Simulation summary

When Si on Al's site at the threading mixed (a+c) dislocation in AlN in P6_3mc, No. 186 (b = 1/3⟨11-23⟩, line direction [0001], slip plane (1-100), lowest-energy core found, one defect every 10.0 Å along the line) is calculated with r2SCAN, the d_min(Si–X) in bulk, X = any neighboring atom, charge state +1 is 1.77 Å and the net charge on the silicon atom from Löwdin population analysis, for the bulk defect with total charge +1 is 1.47 e.
When Si on Fe's site at the 1/2⟨111⟩ screw dislocation in Fe in Im-3m, No. 229 (b = 1/2⟨111⟩, line direction ⟨111⟩, defect spacing of 7.4 Å along the line) is calculated with RPBE, the nearest-neighbor distance of Si in the bulk is 2.48 Å and the Löwdin charge of Si in the bulk is -0.70 e.
When Si on Ga's site at the threading edge (a-type) dislocation in GaN in P63mc (Burgers vector 1/3⟨11-20⟩, line along [0001], glide plane (1-100), core structure: 5/7 ring, one defect per 10.4 Å of line) is calculated with r2SCAN, the shortest interatomic distance to Si at the core in charge state +1 is 1.68 Å, the Löwdin Q(Si), core site, charge state +1 is 1.48 e, the core-centre distance of the minimum-energy site, charge +1 is 2.4 Å and the Voronoi excess volume, before segregation, of its most favourable core site at charge +1 is -6.1 %.
We ran PBEsol on Si on Mo's site at the 1/2⟨111⟩ 71° mixed dislocation in Mo in Im-3m, No. 229 (1/2⟨111⟩(110) slip system, dislocation line along ⟨111⟩, one defect every 8.1 Å along the dislocation) and found that its nearest-neighbor distance of Si at the dislocation core is 2.43 Å, its q_Löwdin(Si) at the dislocation core is -0.31 e, its distance r from the core center, most stable site is 1.3 Å and its excess Voronoi volume of its most stable site in the clean dislocation core is -3.4 %.